Calculated properties

r2SCAN+rVV10 gives a (3 1 0) slab of cubic antiperovskite Mg3SbN a specific surface energy of 1.25 J/m^2.